First-principles data

[DFT (r2SCAN)] tetragonal Ag₅InSn (space group P4/mmm, #123), neutral Sn vacancy, 28-atom host supercell, chemical potentials taken from the elemental phases (remark: doubtful): defect formation energy = 0.94 eV
[hybrid DFT (HSE06)] orthorhombic AuCu (space group Pmma, #51), neutral Au vacancy, 32-atom cell, Cu-rich growth conditions (remark: doubtful: it includes the strain energy of another functional's geometry): defect formation energy = 0.92 eV
[DFT (r2SCAN)] Ca3TlN (space group Pm-3m), neutral N vacancy, 40-atom cell, from the pure elements (remark: doubtful): defect formation energy = 1.53 eV
[GAM] hexagonal Pd₂Au₃AgIn₃ (space group P6̄2m, #189), neutral In-on-Au antisite, 27-atom host supercell, chemical potentials taken from the elemental phases (remark: doubtful: it includes the strain energy of another functional's geometry): defect formation energy = 0.10 eV
[DFT (r2SCAN)] monoclinic Rb₂KYF₆, neutral interstitial Xe atom, 40-atom host supercell, chemical potentials taken from the elemental phases: defect formation energy = 1.50 eV
[DFT (PBEsol)] hexagonal MgCr₆P₄ (space group P6̄m2, #187), neutral Cr-on-P antisite (9-fold site), 33-atom host supercell, chemical potentials taken from the elemental phases: defect formation energy = 3.31 eV
[rVV10] Hf2TiSnS8 (space group P3m1), neutral H interstitial, 36-atom cell, from the pure elements: defect formation energy = 0.65 eV
[DFT (r2SCAN)] orthorhombic ordered Sn₀.₁₂₅Ge₀.₇₅Si₀.₁₂₅ (space group Amm2, #38), neutral Ge vacancy (site 3 of 4), 32-atom host supercell, chemical potentials taken from the elemental phases (remark: doubtful): defect formation energy = 2.91 eV